DFT results

r2SCAN run on polar orthorhombic (Pca21) Hf0.5Zr0.5O2 with Y on 6.25% of the cation sites, Ga on 6.25% of the cation sites and compensating vacancies on 3.12% of the O sites, stress-free, one quasi-random Hf14Zr14Y2Ga2O62 cell, uniform polarization reversal through the tetragonal structure (remark: not checked against measurements; the tetragonal structure is distorted) finished: switching barrier = 44.0 meV per formula unit, energy of the reversed state relative to the start, with the dopants left in place = 39.1 meV per formula unit, spontaneous polarization (half the charge switched along c) = 38.9 μC/cm²
RPBE on r2SCAN geometries run on IrAl [Pm-3m, No. 221], Al substituting for Ir at the (110) antiphase boundary, shift vector 1/2[1-11], laterally offset from the ideal fault structure (remark: not checked against measurements) finished: segregation energy (on the site nearest the fault plane, negative if bound) = -0.908 eV
r2SCAN run on O interstitial in 1:4:1 (In:Ga:Zn) amorphous In-Ga-Zn oxide, at a site where it rests at charge 0 as a peroxide ion, with O bonded to In at 2.17 Å, In at 2.23 Å, and O bonded to Ga at 1.93 Å, Ga at 2.02 Å (remark: a learned potential made the glass; not checked against measurements, and a related check on crystals missed; a single hole may be bound too weakly; one site in one model) finished: transition level below conduction band (0/-1) = 0.76 eV, transition level below conduction band (-1/-2) = 1.05 eV, transition level above valence band (0/-1) = 0.93 eV, transition level above valence band (-1/-2) = 0.63 eV
ωB97X-D3(BJ) run on gaseous SiBr2, name: dibromosilylene finished: harmonic wavenumber (mode 1 of 3 in ascending order) = 129 cm-1, harmonic wavenumber (mode 2 of 3 in ascending order) = 424 cm-1, harmonic wavenumber (mode 3 of 3 in ascending order) = 426 cm-1
ωB97M-V/SMD//B3LYP-D4 run on rupture of the Si–N bond of Si(NH2)3-N(SiH3)2 (a molecular model of silicon nitride) by the HF2⁻ anion together with the NH4⁺ cation in water, 3 additional explicit water molecules, 1 M preassociated etchant, associative pathway (remark: this method missed its lab check) finished: Gibbs energy of the reactant complex relative to the separated reactants (25 °C) = 15.6 kJ/mol, Gibbs energy of the first transition state relative to the separated reactants (Si-F forms, 25 °C) = 31.2 kJ/mol, Gibbs energy of the first intermediate relative to the separated reactants (adduct, 25 °C) = -25.9 kJ/mol, Gibbs energy of the second transition state relative to the separated reactants (2 H transfers, 25 °C) = 10.7 kJ/mol, Gibbs energy of the second intermediate relative to the separated reactants (adduct, 25 °C) = -19.2 kJ/mol, Gibbs energy of the third transition state relative to the separated reactants (Si-F forms, 25 °C) = -8.7 kJ/mol
r2SCAN+rVV10 run on (10-10)-plane 180° domain wall of wz-Zn0.750Mg0.250O, zigzag inversion domain wall IDB*, one random distribution of the alloying elements, 216 sites in the model finished: mean bond length of Zn (inside a domain) = 1.970 Å, mean bond length of Mg (inside a domain) = 1.959 Å, mean bond length of Zn (at the wall) = 1.968 Å, mean bond length of Mg (at the wall) = 1.957 Å
ωB97M-V//r2SCAN+rVV10 run on H-terminated Si0.75Ge0.25(001)-(2×1) apart from the reaction site, pseudomorphically strained to Si (−1.0%), reaction Si2H6(g) → SiH3* + SiH3* (dissociative adsorption) at the two atoms of one dimer (bare Si and bare Si), 2.36 nm² simulation cell (remark: not checked against measurements; one random arrangement of the alloy) finished: adsorption energy before reaction (negative if bound) = -0.58 eV, reaction energy (from the separated reactants to the product) = -2.78 eV
rev-vdW-DF2 run on CH3NH2 on the (0001) surface of ruthenium (remark: this method missed its lab check on binding energies) finished: harmonic free energy of adsorption at 10 Pa (200 °C) = -0.12 eV, harmonic free energy of adsorption at 10 Pa (300 °C) = 0.12 eV, harmonic free energy of adsorption at 10 Pa (400 °C) = 0.36 eV
ωB97M-V/SMD//B3LYP-D4 run on first transition state in the aqueous cleavage of the Ge-Si bond of Ge(SiH3)(OH)2-SiH3 (a cluster model of SiGe) by OH⁻ with N(CH3)4⁺, 3 further explicit waters, etchant at 1 mol/L, its parts already together, associative path; at this point: Ge-O forms and 2 H transfers finished: Ge-Si Wiberg bond order (bond to the leaving group) = 0.94, intrinsic atomic orbital charge on the central Ge = 0.85 e, intrinsic atomic orbital charge on the leaving Si = 0.42 e, Ge-O Wiberg bond order (forming bond) = 0.13
ωB97M-V/SMD//B3LYP-D4 run on second intermediate in the aqueous cleavage of the Ge-O bond of GeCl2(OH)-OGeH3 (a cluster model of GeO2) by HF with H3O⁺, 3 further explicit waters, etchant at 1 mol/L, its parts already together, associative path; at this point: adduct finished: Ge-O Wiberg bond order (bond to the leaving group) = 0.46, intrinsic atomic orbital charge on the central Ge = 1.46 e, intrinsic atomic orbital charge on the leaving O = -0.79 e, Ge-F Wiberg bond order (new bond) = 0.49
r2SCAN+rVV10 run on single Pt atom on freestanding monolayer 1H-MoSe2 with a V_Mo defect, at the relaxed adatom position (remark: this method missed its lab check) finished: distance from the sheet's mid-plane = 0.24 Å
B3LYP-D4/C-PCM run on TS2 for Ge–Si bond cleavage in GeH2(SiH3)-SiH3 (SiGe cluster model) by aqueous NH2O⁻, 3 further explicit waters, etchant at 1 mol/L, direct path with no adduct; at this point: Ge-O forms and H transfer finished: Ge-Si distance (bond to the leaving group) = 4.305 Å, magnitude of the imaginary frequency = 1265 cm-1, Ge-O distance (forming bond) = 2.400 Å, angle between the forming bond and the bond to the leaving group = 44 degrees